amorphous In-Ga-Zn oxide (In:Ga:Zn = 1:1:2), metal atom (of those within 4 Å) whose 1s level changes most at interstitial H (charge +1) by DFT-r2SCAN (remark: such values missed their lab check; a learned potential made the glass) → size of the quadrupole coupling C_Q of ⁷¹Ga (mean over 7 sites where that is Ga) 17.3 MHz, size of the quadrupole coupling C_Q of ⁷¹Ga (lowest of 7 sites where that is Ga) 6.9 MHz, size of the quadrupole coupling C_Q of ⁷¹Ga (highest of 7 sites where that is Ga) 27.5 MHz, scatter (1σ) of the size of the quadrupole coupling C_Q of ⁷¹Ga (over 7 sites where that is Ga) 6.6 MHz
amorphous Ga2O3, nearest metal to an H on metal at interstitial H (charge -1) by HSE06 on r2SCAN geometries (remark: such values missed their lab check; a learned potential made the glass; some sites aren't minima in HSE06; some sites include a lasting rearrangement of the glass; most sites probably have a lower form) → size of the quadrupole coupling C_Q of ⁷¹Ga (mean over 16 sites where that is Ga) 25.8 MHz, size of the quadrupole coupling C_Q of ⁷¹Ga (lowest of 16 sites where that is Ga) 6.7 MHz, size of the quadrupole coupling C_Q of ⁷¹Ga (highest of 16 sites where that is Ga) 47.0 MHz, scatter (1σ) of the size of the quadrupole coupling C_Q of ⁷¹Ga (over 16 sites where that is Ga) 9.2 MHz, size of the quadrupole coupling C_Q of ⁷¹Ga (mean over the 9 sites where it's bonded to 3 O and 1 H) 25.6 MHz, size of the quadrupole coupling C_Q of ⁷¹Ga (mean over the 6 sites where it's bonded to 4 O and 1 H) 29.3 MHz
In-Ga-O in the amorphous phase (In:Ga at. ratio 1:5), metal with a share of the trapped electrons at an O vacancy (charge 0) by HSE06 on r2SCAN geometries (remark: such values missed their lab check; a learned potential made the glass; some sites include a lasting rearrangement of the glass) → size of the quadrupole coupling C_Q of ⁷¹Ga (mean over 12 sites where that is Ga) 23.3 MHz, size of the quadrupole coupling C_Q of ⁷¹Ga (lowest of 12 sites where that is Ga) 9.7 MHz, size of the quadrupole coupling C_Q of ⁷¹Ga (highest of 12 sites where that is Ga) 35.5 MHz, scatter (1σ) of the size of the quadrupole coupling C_Q of ⁷¹Ga (over 12 sites where that is Ga) 8.2 MHz, size of the quadrupole coupling C_Q of ⁷¹Ga (mean over the 8 sites where it's bonded to 3 O) 24.2 MHz, size of the quadrupole coupling C_Q of ⁷¹Ga (mean over the 4 sites where it's bonded to 4 O) 21.7 MHz
melt-quenched amorphous InGaZnO4 (quench rate 3 K/ps), nearest metal to an H on metal at an O vacancy holding one H (charge +1) by HSE06 on r2SCAN geometries (remark: such values missed their lab check; a learned potential made the glass; most sites include a lasting rearrangement of the glass) → size of the quadrupole coupling C_Q of ⁷¹Ga (mean over 9 sites where that is Ga) 17.3 MHz, size of the quadrupole coupling C_Q of ⁷¹Ga (lowest of 9 sites where that is Ga) 10.7 MHz, size of the quadrupole coupling C_Q of ⁷¹Ga (highest of 9 sites where that is Ga) 22.9 MHz, scatter (1σ) of the size of the quadrupole coupling C_Q of ⁷¹Ga (over 9 sites where that is Ga) 3.9 MHz
non-crystalline In–Ga–Zn oxide with [In]:[Ga]:[Zn] = 1:3:2, metal atom (of those within 4 Å) whose 1s level changes most at an O vacancy (charge +2) by DFT-r2SCAN (remark: such values missed their lab check; a learned potential made the glass; some sites include a lasting rearrangement of the glass) → size of the quadrupole coupling C_Q of ⁷¹Ga (mean over 7 sites where that is Ga) 36.2 MHz, size of the quadrupole coupling C_Q of ⁷¹Ga (lowest of 7 sites where that is Ga) 18.6 MHz, size of the quadrupole coupling C_Q of ⁷¹Ga (highest of 7 sites where that is Ga) 63.5 MHz, scatter (1σ) of the size of the quadrupole coupling C_Q of ⁷¹Ga (over 7 sites where that is Ga) 17.1 MHz
non-crystalline In–Ga–Zn oxide with [In]:[Ga]:[Zn] = 3:1:1, metal with a share of the trapped electrons at an O vacancy (charge 0) by DFT-r2SCAN (remark: such values missed their lab check; a learned potential made the glass; some sites may ionize in a larger cell) → size of the quadrupole coupling C_Q of ⁷¹Ga (mean over 6 sites where that is Ga) 17.2 MHz, size of the quadrupole coupling C_Q of ⁷¹Ga (lowest of 6 sites where that is Ga) 11.6 MHz, size of the quadrupole coupling C_Q of ⁷¹Ga (highest of 6 sites where that is Ga) 27.6 MHz, scatter (1σ) of the size of the quadrupole coupling C_Q of ⁷¹Ga (over 6 sites where that is Ga) 5.6 MHz
amorphous Ga-Zn oxide (Ga:Zn = 2:1), nearest metal to an H on metal at an O vacancy holding two H (charge 0) by LAK on r2SCAN geometries (remark: such values missed their lab check; a learned potential made the glass) → size of the quadrupole coupling C_Q of ⁷¹Ga (mean over 4 sites where that is Ga) 20.2 MHz, size of the quadrupole coupling C_Q of ⁷¹Ga (lowest of 4 sites where that is Ga) 14.6 MHz, size of the quadrupole coupling C_Q of ⁷¹Ga (highest of 4 sites where that is Ga) 26.5 MHz, scatter (1σ) of the size of the quadrupole coupling C_Q of ⁷¹Ga (over 4 sites where that is Ga) 5.0 MHz
amorphous In-Ga-Zn oxide (In:Ga:Zn = 1:3:6), nearest metal to an H on metal at an O vacancy holding two H (charge 0) by HSE06 on r2SCAN geometries (remark: such values missed their lab check; a learned potential made the glass; some sites include a lasting rearrangement of the glass) → size of the quadrupole coupling C_Q of ⁷¹Ga (mean over 4 sites where that is Ga) 23.6 MHz, size of the quadrupole coupling C_Q of ⁷¹Ga (lowest of 4 sites where that is Ga) 15.2 MHz, size of the quadrupole coupling C_Q of ⁷¹Ga (highest of 4 sites where that is Ga) 31.5 MHz, scatter (1σ) of the size of the quadrupole coupling C_Q of ⁷¹Ga (over 4 sites where that is Ga) 8.2 MHz
non-crystalline In–Ga–Zn oxide with [In]:[Ga]:[Zn] = 1:2:1, nearest metal to an H on metal at interstitial H (charge -1) by HSE06 on r2SCAN geometries (remark: such values missed their lab check; a learned potential made the glass; most sites include a lasting rearrangement of the glass; most sites probably have a lower form) → size of the quadrupole coupling C_Q of ⁷¹Ga (highest of 5 sites where that is Ga) 27.7 MHz, scatter (1σ) of the size of the quadrupole coupling C_Q of ⁷¹Ga (over 5 sites where that is Ga) 7.1 MHz
Ga-Zn-O in the amorphous phase (Ga:Zn at. ratio 1:1), metal atom (of those within 4 Å) whose 1s level changes most at interstitial H (charge +1) by LAK on r2SCAN geometries (remark: such values missed their lab check; a learned potential made the glass; some sites include a lasting rearrangement of the glass) → size of the quadrupole coupling C_Q of ⁷¹Ga (mean over 5 sites where that is Ga) 15.9 MHz, size of the quadrupole coupling C_Q of ⁷¹Ga (lowest of 5 sites where that is Ga) 4.7 MHz, size of the quadrupole coupling C_Q of ⁷¹Ga (highest of 5 sites where that is Ga) 25.2 MHz, scatter (1σ) of the size of the quadrupole coupling C_Q of ⁷¹Ga (over 5 sites where that is Ga) 7.9 MHz
non-crystalline In–Ga–Zn oxide with [In]:[Ga]:[Zn] = 2:1:1, metal with a share of the trapped electrons at interstitial H (charge -1; with two electrons trapped on metals) by HSE06 on r2SCAN geometries (remark: such values missed their lab check; a learned potential made the glass; some sites may ionize in a larger cell; some sites aren't minima in HSE06; most sites include a lasting rearrangement of the glass; most sites are probably less stable than at charge +1) → size of the quadrupole coupling C_Q of ⁷¹Ga (mean over 5 sites where that is Ga) 20.8 MHz, size of the quadrupole coupling C_Q of ⁷¹Ga (lowest of 5 sites where that is Ga) 14.8 MHz, size of the quadrupole coupling C_Q of ⁷¹Ga (highest of 5 sites where that is Ga) 36.4 MHz, scatter (1σ) of the size of the quadrupole coupling C_Q of ⁷¹Ga (over 5 sites where that is Ga) 8.9 MHz
amorphous Ga-Zn oxide (Ga:Zn = 1:2), nearest metal to an H on metal at an O vacancy holding one H (charge +1) by HSE06 on r2SCAN geometries (remark: such values missed their lab check; a learned potential made the glass; some sites include a lasting rearrangement of the glass) → size of the quadrupole coupling C_Q of ⁷¹Ga (mean over 4 sites where that is Ga) 22.7 MHz, size of the quadrupole coupling C_Q of ⁷¹Ga (lowest of 4 sites where that is Ga) 9.2 MHz, size of the quadrupole coupling C_Q of ⁷¹Ga (highest of 4 sites where that is Ga) 35.9 MHz, scatter (1σ) of the size of the quadrupole coupling C_Q of ⁷¹Ga (over 4 sites where that is Ga) 12.1 MHz
non-crystalline In–Ga–Zn oxide with [In]:[Ga]:[Zn] = 5:1:6, metal with a share of the trapped electrons at an O vacancy (charge 0) by DFT-r2SCAN (remark: such values missed their lab check; a learned potential made the glass; some sites may ionize in a larger cell; some sites include a lasting rearrangement of the glass) → size of the quadrupole coupling C_Q of ⁷¹Ga (mean over 6 sites where that is Ga) 14.5 MHz, size of the quadrupole coupling C_Q of ⁷¹Ga (lowest of 6 sites where that is Ga) 10.2 MHz, size of the quadrupole coupling C_Q of ⁷¹Ga (highest of 6 sites where that is Ga) 21.9 MHz, scatter (1σ) of the size of the quadrupole coupling C_Q of ⁷¹Ga (over 6 sites where that is Ga) 4.1 MHz